First-principles data

We ran r2SCAN on BaAu2Sn in R-3m and found that its partial DOS of Ba 5d states at EF per eV and Ba atom is 0.37, its partial DOS of Au 5d states at EF per eV and Au atom is 0.067, its partial DOS of Sn 5s states at EF per eV and Sn atom is 0.088 and its partial DOS of Sn 5p states at EF per eV and Sn atom is 0.48.
We ran r2SCAN+rVV10 on Ba9Bi3N2 in P-3m1 and found that its partial DOS of Ba 5d states at EF per eV and Ba atom is 0.72, its partial DOS of Bi 6s states at EF per eV and Bi atom is 0.015, its partial DOS of Bi 6p states at EF per eV and Bi atom is 0.070 and its partial DOS of N 2p states at EF per eV and N atom is 0.014.